Hf2Ti3C4 (C2/m, #12), face: (3 1 -2), rich: C by r2SCAN => surface energy of the most stable (31−2) termination in the C-rich limit 1.88 J m-2, work function of the most stable (31−2) termination in the C-rich limit 3.62 eV
Ti4TaC4 (C2/m, #12), face: (3 1 -2), rich: C by r2SCAN => surface energy of the most stable (31−2) termination in the C-rich limit 2.00 J m-2, work function of the most stable (31−2) termination in the C-rich limit 3.79 eV